Within WC, Fe4 Ga1 Ir2 Sn1 (P-4m2, tetragonal) is found to have a N(E) within ~0.2 eV of E_F of 0.606 states/eV per atom, a spin polarisation in the vicinity of the Fermi level of -32.65 % and a highest spin moment of any atom of 2.888 μ_B.
theta-Al2Cu (I4/mcm) (+2.4% biaxial strain in the (100) plane, other dimensions held) was studied in HSE06, where its N(E) within ~0.2 eV of E_F equals 0.299 states/eV per atom, its E(ε) − E(0) equals 12.41 meV per atom and its mean in-plane stress (negative in compression) equals 5.044 GPa.
WP2 (C2/m) (+3.38% shear strain between [010] and [100]) was studied in TM, where its N(E) within ~0.2 eV of E_F equals 0.292 states/eV per atom.
Within rSCAN, RuSi (P63/mmc) is found to have a N(E) within ~0.2 eV of E_F of 0.491 states/eV per atom.
Hf6C (P-31m) was studied in HSE06, where its N(E) within ~0.2 eV of E_F equals 0.384 states/eV per atom.
Cu3 In2 Sn3 (R-3m, rhombohedral) was studied in HISS (remark: doubtful: it relaxed to a cell whose proportions differ from the given one's by over 8%), where its N(E) within ~0.2 eV of E_F equals 0.265 states/eV per atom.
Within optB88-vdW, Co1 In4 La2 Ru3 (P-4m2, tetragonal) is found to have a N(E) within ~0.2 eV of E_F of 0.717 states/eV per atom.
Co2 Mo3 V4 (P-3m1, trigonal) (at 8 GPa) was studied in r2SCAN, where its N(E) within ~0.2 eV of E_F equals 1.171 states/eV per atom.